Simulation summary

* cubic AgNbO$_3$: G0W0 from r2SCAN (with r2SCAN's spin-orbit coupling added) theoretical least direct gap by G0W0 with spin-orbit coupling 3.02 eV, theoretical excess of the least direct gap over the band gap by G0W0 with spin-orbit coupling 0.34 eV
* Bi2O3 (R3): G0W0 from r2SCAN (with r2SCAN's spin-orbit coupling added) theoretical least direct gap by G0W0 with spin-orbit coupling 4.13 eV, theoretical excess of the least direct gap over the band gap by G0W0 with spin-orbit coupling 0.09 eV
* monoclinic BeAl$_2$GeN$_4$ (Pc): G0W0 from r2SCAN (with r2SCAN's spin-orbit coupling added) theoretical least direct gap by G0W0 with spin-orbit coupling 5.93 eV, theoretical excess of the least direct gap over the band gap by G0W0 with spin-orbit coupling 0.00 eV
* rhombohedral Mg$_3$(BO$_3$)$_2$ (R$\bar{3}$c): G0W0 from r2SCAN theoretical least direct gap by G0W0 with spin-orbit coupling 7.48 eV, theoretical excess of the least direct gap over the band gap by G0W0 with spin-orbit coupling 0.00 eV
* rhombohedral Cd$_3$(BO$_3$)$_2$ (R$\bar{3}$c): G0W0 from r2SCAN (with r2SCAN's spin-orbit coupling added) theoretical least direct gap by G0W0 with spin-orbit coupling 3.95 eV, theoretical excess of the least direct gap over the band gap by G0W0 with spin-orbit coupling 0.13 eV
* rhombohedral C$_2$NF$_3$ (R3m): G0W0 from r2SCAN theoretical least direct gap by G0W0 with spin-orbit coupling 13.28 eV, theoretical excess of the least direct gap over the band gap by G0W0 with spin-orbit coupling 0.00 eV
* tetragonal SrSeS$_2$ (P$\bar{4}$2$_1$m): G0W0 from r2SCAN (with r2SCAN's spin-orbit coupling added) theoretical least direct gap by G0W0 with spin-orbit coupling 2.71 eV, theoretical excess of the least direct gap over the band gap by G0W0 with spin-orbit coupling 0.00 eV
* monoclinic NaSbSe$_2$ (C2/c): G0W0 from r2SCAN (with r2SCAN's spin-orbit coupling added) theoretical least direct gap by G0W0 with spin-orbit coupling 1.15 eV, theoretical excess of the least direct gap over the band gap by G0W0 with spin-orbit coupling 0.03 eV
* triclinic AsSe$_2$ (P$\bar{1}$): G0W0 from r2SCAN (with r2SCAN's spin-orbit coupling added) theoretical least direct gap by G0W0 with spin-orbit coupling 1.77 eV, theoretical excess of the least direct gap over the band gap by G0W0 with spin-orbit coupling 0.04 eV
* cubic LiZnSb (F$\bar{4}$3m): G0W0 from r2SCAN (with r2SCAN's spin-orbit coupling added) theoretical least direct gap by G0W0 with spin-orbit coupling 1.48 eV, theoretical excess of the least direct gap over the band gap by G0W0 with spin-orbit coupling 0.46 eV
* tetragonal BiAlO$_4$ (I4$_1$md): G0W0 from r2SCAN (with r2SCAN's spin-orbit coupling added) theoretical least direct gap by G0W0 with spin-orbit coupling 1.73 eV, theoretical excess of the least direct gap over the band gap by G0W0 with spin-orbit coupling 0.00 eV
* rhombohedral SbO$_2$ (R3m): G0W0 from r2SCAN (with r2SCAN's spin-orbit coupling added) theoretical least direct gap by G0W0 with spin-orbit coupling 3.48 eV, theoretical excess of the least direct gap over the band gap by G0W0 with spin-orbit coupling 0.12 eV